Simulation summary

| Crystal | System | Method | Remark | Et − EV (+2/+1, o-Hf₀.₅Zr₀.₅O₂) [eV] |
|---|---|---|---|---|
| vacant O site near the interface of orthorhombic-phase Hf₀.₅Zr₀.₅O₂(100) on amorphous Al₂O₃ | z = 0.0 Å into amorphous Al₂O₃, with z = 0 at interface 1 | TASK | one site in one model; a lower structure may be missing; the same calculation in HSE06 missed its lab check | 3.91 |